| crystal | space group | functional | result |
|---|---|---|---|
| TiBa₄As₄ | P4̄3n | r²SCAN+rVV10 | average QTAIM charge of Ba 1.33 e; average QTAIM charge of Ti 1.42 e; average QTAIM charge of As -1.69 e |
| In₂AuPtLa | P4/nmm | r²SCAN | cell volume per atom 23 Å³ per atom |
| Mg2AuZn | Fm-3m | r²SCAN | free-carrier plasma frequency 8.70 eV; Fermi velocity vF (rms) 13.5 ×10⁵ m/s; ρ0 × λ 8.96 ×10⁻¹⁶ Ω m² |
| InCdAu₄Y₂ | P4/mmm | r²SCAN | mean Y Bader volume 14.5 Å³; mean Au Bader volume 25.1 Å³; mean Cd Bader volume 18.4 Å³; mean In Bader volume 19.4 Å³ |